{"formula": "Mg₆NPSb₂", "sg": "Fm3̄m, No. 225", "xc": "r2SCAN+rVV10", "harmonic mean of the directional hole effective masses [m₀]": 0.209}
{"formula": "HgRb₂Te", "sg": "Fm3̄m, No. 225", "xc": "LMBJ", "harmonic mean of the directional hole effective masses [m₀]": 0.921}
{"formula": "LiBiOSe", "sg": "P4/nmm", "xc": "r2SCAN+D3(BJ)", "remark": "doubtful", "harmonic mean of the directional hole effective masses [m₀]": 0.779}
{"formula": "K3Au3P2", "sg": "R-3m", "xc": "PBEsol+D3(BJ)", "harmonic mean of the directional hole effective masses [m₀]": 0.254}
{"formula": "Sn₂BaS₃", "sg": "I4/mmm, No. 139", "xc": "r²SCAN", "harmonic mean of the directional hole effective masses [m₀]": 0.139, "median of the optical transition energies [eV]": 2.853}
{"formula": "SrGa2S2Se2", "sg": "Cccm", "xc": "PBEsol", "harmonic mean of the directional hole effective masses [m₀]": 0.733, "isotropic shear modulus μ (Hill approximation) [GPa]": 22.23, "VRH-averaged elastic modulus E [GPa]": 55.40, "VRH Poisson's ratio": 0.246, "isotropic aggregate VP [km/s]": 3.904}
{"formula": "ZnHg₂PbTe₂S₂", "sg": "Pmm2, No. 25", "xc": "r²SCAN", "remark": "doubtful: the gap is so narrow that the bands may be inverted", "harmonic mean of the directional hole effective masses [m₀]": 0.603}
{"formula": "GaAlAg₂S₄", "sg": "I4̄, No. 82", "xc": "r²SCAN", "harmonic mean of the directional hole effective masses [m₀]": 0.758}